Within DFT (r2SCAN), CsZnSbBrCl5 (space group P1) (remark: doubtful: the cell and its end members may not have kept one structure) is found to have an enthalpy of mixing ΔH$_{mix}$ from the P312 end members CsZnSbCl$_{6}$ and CsZnSbBr$_{6}$ of -1.881 meV/atom.